Computed values

When the electron-induced heterolytic cleavage IrOI2 → IrOI⁺ + I⁻ in the gas phase is calculated with ωB97M-V//ωB97X-D3(BJ) (remark: not checked against measurements; a ground state's spin is unsure; spin-contaminated), the thermochemical threshold at 0 K is 8.56 eV.

We ran ωB97M-V//ωB97X-D3(BJ) on the gas-phase dissociative electron attachment e⁻ + GaMe(NHMe) → Ga(NHMe) + CH3⁻ (remark: not checked against measurements) and found that its thermochemical threshold at 0 K is 1.05 eV.

When the gas-phase dissociative ionization e⁻ + Si(OH)3(OEt) → Si(OH)3⁺ + OEt + 2 e⁻ is calculated with ωB97M-V//ωB97X-D3(BJ) (remark: not checked against measurements; a structure keeps a stray imaginary mode), the thermochemical threshold at 0 K is 11.90 eV.

We ran PBE0-D3(BJ)//ωB97X-D3(BJ) on the gas-phase ion-pair process e⁻ + Sn(NH2)3 → Sn(NH2)2⁺ + NH2⁻ + e⁻ (remark: not checked against measurements) and found that its thermochemical threshold at 0 K is 9.08 eV.

When the gas-phase dissociative ionization e⁻ + AsEt3 → AsEt2⁺ + C2H5 + 2 e⁻ is calculated with PBE0-D3(BJ)//ωB97X-D3(BJ) (remark: not checked against measurements), the thermochemical threshold at 0 K is 9.92 eV.

When the gas-phase dissociative electron attachment e⁻ + ZnMe(OEt) → Zn(OEt) + CH3⁻ is calculated with r²SCAN-D4//ωB97X-D3(BJ) (remark: not checked against measurements), the thermochemical threshold at 0 K is 3.13 eV.

We ran r²SCAN-D4//ωB97X-D3(BJ) on the GeI3⁺ + I + 2e⁻ channel in electron ionization of gaseous GeI4 (remark: not checked against measurements) and found that its thermochemical threshold at 0 K is 9.83 eV.

When the gas-phase DEA channel CHF2OCH3 + e⁻ → CHF2 + OCH3⁻ (parent molecule: difluoromethyl methyl ether) is calculated with ωB97M-V//ωB97X-D3(BJ) (remark: not checked against measurements), the thermochemical threshold at 0 K is 2.82 eV.

When the gas-phase EI fragmentation pathway AlF2(NH2) + e⁻ → AlF(NH2) + F⁺ + 2e⁻ is calculated with PBE0-D3(BJ)//ωB97X-D3(BJ) (remark: not checked against measurements), the thermochemical threshold at 0 K is 23.94 eV.

When the gas-phase dissociative electron attachment e⁻ + Nb(NtBu) → Nb + NtBu⁻ is calculated with ωB97M-V//ωB97X-D3(BJ) (remark: not checked against measurements; unsure, as CCSD(T) disagrees), the thermochemical threshold at 0 K is 4.76 eV.

When the gas-phase dissociative electron attachment e⁻ + AsH → As⁻ + H is calculated with B2GP-PLYP-D3(BJ)//ωB97X-D3(BJ) (remark: not checked against measurements), the thermochemical threshold at 0 K is 1.97 eV.

We ran PBE0-D3(BJ)//ωB97X-D3(BJ) on the reaction Ti(OH)(g) + e⁻ → Ti⁻(g) + OH(g) (remark: not checked against measurements; a ground state's spin is unsure) and found that its thermochemical threshold at 0 K is 4.31 eV.

When the RuBr4⁺ + O + 2e⁻ channel in electron ionization of gaseous RuOBr4 is calculated with ωB97M-V//ωB97X-D3(BJ) (remark: not checked against measurements), the thermochemical threshold at 0 K is 12.29 eV.

We ran CCSD(T)//ωB97X-D3(BJ) on the gas-phase dissociative ionization e⁻ + SnFBr2 → SnFBr⁺ + Br + 2 e⁻ (remark: not checked against measurements) and found that its thermochemical threshold at 0 K is 11.37 eV.

When gas-phase negative ion formation via e⁻ + HfF4(CO) → HfF3(CO)⁻ + F is calculated with PBE0-D3(BJ)//ωB97X-D3(BJ) (remark: not checked against measurements), the thermochemical threshold at 0 K is 4.64 eV.

We ran PBE0-D3(BJ)//ωB97X-D3(BJ) on the gas-phase dissociative electron attachment e⁻ + InMe(OAc) → In(OAc) + CH3⁻ (remark: not checked against measurements) and found that its thermochemical threshold at 0 K is 0.82 eV.

We ran ωB97M-V//ωB97X-D3(BJ) on the gas-phase dissociative electron attachment e⁻ + ZrCl2(OiPr) → ZrCl2 + OiPr⁻ (remark: not checked against measurements) and found that its thermochemical threshold at 0 K is 3.61 eV.

When the gas-phase dissociative ionization e⁻ + CH2FCl → CH2Cl⁺ + F + 2 e⁻ is calculated with ωB97M-V//ωB97X-D3(BJ), the thermochemical threshold at 0 K is 13.36 eV.

We ran PBE0-D3(BJ)//ωB97X-D3(BJ) on the gas-phase dissociative electron attachment e⁻ + Si(allyl)(OMe)3 → Si(allyl)(OMe)2 + OCH3⁻ (remark: not checked against measurements) and found that its thermochemical threshold at 0 K is 3.32 eV.

When the gas-phase dissociative ionization e⁻ + AlCl(NEtMe) → AlCl⁺ + NEtMe + 2 e⁻ is calculated with PBE0-D3(BJ)//ωB97X-D3(BJ) (remark: not checked against measurements), the thermochemical threshold at 0 K is 11.03 eV.

When the MoI2⁺ + I + 2e⁻ channel in electron ionization of gaseous MoI3 is calculated with PBE0-D3(BJ)//ωB97X-D3(BJ) (remark: not checked against measurements; includes a large, rough spin-orbit shift), the thermochemical threshold at 0 K is 10.73 eV.

We ran r²SCAN-D4//ωB97X-D3(BJ) on the gas-phase dissociative electron attachment e⁻ + SnH2(NMe3) → SnH(NMe3) + H⁻ (remark: not checked against measurements) and found that its thermochemical threshold at 0 K is 2.01 eV.

When the gas-phase dissociative ionization e⁻ + RhMeF → RhF⁺ + CH3 + 2 e⁻ is calculated with PBE0-D3(BJ)//ωB97X-D3(BJ) (remark: not checked against measurements), the thermochemical threshold at 0 K is 11.27 eV.

We ran B2GP-PLYP-D3(BJ)//ωB97X-D3(BJ) on the gas-phase EI fragmentation pathway MnH(CO)5 + e⁻ → Mn(CO)5 + H⁺ + 2e⁻ (remark: not checked against measurements) and found that its thermochemical threshold at 0 K is 16.12 eV.